Within PBE0@PBE, Mg<sub>2</sub>GaAl<sub>3</sub>O<sub>8</sub> (Cm, monoclinic) (uniaxially strained by -0.75% along [010]) is found to have a computed smallest direct gap of 5.864 eV.
Sn<sub>3</sub>Ge<sub>2</sub>SiN<sub>8</sub> (Pm, monoclinic) (uniaxially strained by +1.5% along [100]) was studied in HSE06@PBE, where its computed smallest direct gap equals 1.996 eV.
Within B3LYP, TiSiO4 (F-43m) (at 1.5 GPa) is found to have a computed smallest direct gap of 6.423 eV.
Within HSE, a sheet of HfSnSe2S2 (+1.6% uniaxial strain in its plane, at right angles to a shortest lattice vector, other dimensions held) is found to have a computed smallest direct gap of 1.085 eV.